Computed values

freestanding (101)-oriented Hf0.5Zr0.5O2 thin film 8 cation layers thick, cut from the ferroelectric orthorhombic Pca2_1 phase, polar axis c, Hf and Zr in alternate planes, at +3% biaxial strain, with 1 × (OH⁻ added on the positive face and H⁺ added on the negative face) per 39 Å² cell / r2SCAN on r2SCAN+rVV10 geometries (remark: not checked against measurements; includes the effect of the field from its faces' net charge) / excess energy per surface area (mean of both faces, relative to the equally strained crystal and free H2O at 0 K) 1.238 J/m² / energy relative to the bulk monoclinic (P21/c) phase without strain and free H2O at 0 K 483.6 meV per cation / H2O adsorption energy per pair of charges placed on the faces, relative to the clean slab (negative if exothermic) -2.513 eV
freestanding (011)-oriented HfO2 thin film 8 cation layers thick, cut from the ferroelectric orthorhombic Pca2_1 phase, P along c, 2 F⁻ adsorbed on the P+ surface and 2 F substituting for O on the P− surface per 37 Å² / HSE06 on r2SCAN+rVV10 geometries (remark: not checked against measurements; includes the effect of the field from its faces' net charge; it may have no barrier to the lower form; only metastable) / area-normalized excess energy ΔE/2A (average of both faces, relative to the crystal and free HF and H2O at 0 K) 0.757 J m⁻² / total energy referenced to the monoclinic (P21/c) bulk crystal and isolated HF and H2O at T = 0 K 291.7 meV per cation
freestanding (101)-oriented ZrO2 thin film 8 cation layers thick, cut from the ferroelectric orthorhombic Pca2_1 phase, polar along c, each face carrying 5 H2O per 37 Å² surface cell / one-shot HSE06 on r2SCAN+rVV10 orbitals and geometries (remark: not checked against measurements; includes the effect of the field from its faces' net charge; it may have no barrier to the lower form; only metastable) / slab energy in excess of the bulk crystal and free H2O at 0 K, divided by the total area of both surfaces -0.336 J m⁻² / excess energy over the bulk monoclinic (P21/c) polymorph and free H2O molecules at 0 K -35.0 meV per cation